crystal; space group; functional; result; lab value
Zr2Mo3Fe; P6_3/mmc, #194; DFT-r2SCAN; "crystal density 8.34 g/cm³; energy relative to competing phases 61 meV atom⁻¹; cohesive energy per atom 5.58 eV per atom; DOS at EF 0.66 per eV per atom"; -
KLiSc2Se4; R-3m, #166; r²SCAN+rVV10; "crystal density 4.09 g/cm³; energy relative to competing phases 5 meV atom⁻¹; cohesive energy per atom 4.58 eV per atom"; -
SrF2; P4/nmm; DFT-r2SCAN; "crystal density 4.63 g/cm³; energy relative to competing phases 81 meV atom⁻¹; cohesive energy per atom 5.33 eV per atom"; SrF2 (Fm-3m): density 4.24 g/cm³ (theoretical full density), cohesive energy 367.1 kcal/mol
CaNiSi; Imm2, #44; DFT-r2SCAN; "crystal density 4.07 g/cm³; energy relative to competing phases 125 meV atom⁻¹; cohesive energy per atom 4.27 eV per atom; DOS at EF 0.45 per eV per atom"; -
CuTaS2; P6_3/mmc, #194; DFT-r2SCAN; "crystal density 8.34 g/cm³; energy relative to competing phases 162 meV atom⁻¹; cohesive energy per atom 5.24 eV per atom"; -
V2Os; I4/mmm; r²SCAN+rVV10; "crystal density 12.22 g/cm³; energy relative to competing phases 8 meV atom⁻¹; cohesive energy per atom 6.57 eV per atom; DOS at EF 0.61 per eV per atom"; -
PbHfO3; Imma; DFT-PBE; "crystal density 10.10 g/cm³; energy relative to competing phases 16 meV atom⁻¹; cohesive energy per atom 6.24 eV per atom"; -
Na(HF)2F·H2O; C222_1, #20; r²SCAN+rVV10; "crystal density 1.88 g/cm³; cohesive energy per atom 3.57 eV per atom"; -
U2Ta6N7; Fm-3m, #225; DFT-r2SCAN; "crystal density 15.18 g/cm³; energy relative to competing phases 203 meV atom⁻¹; cohesive energy per atom 7.30 eV per atom; DOS at EF 0.62 per eV per atom"; -
KCuThSe3; Cmcm, #63; DFT-r2SCAN; "crystal density 5.67 g/cm³; energy relative to competing phases -57 meV atom⁻¹; cohesive energy per atom 4.59 eV per atom"; -
Fe3CrO6; R-3, #148; r²SCAN+U; "crystal density 5.22 g/cm³; energy relative to competing phases 3 meV atom⁻¹"; -
K(ClO3)(O2); Cm, #8; DFT-r2SCAN; "crystal density 2.13 g/cm³; energy relative to competing phases 351 meV atom⁻¹; cohesive energy per atom 2.64 eV per atom"; -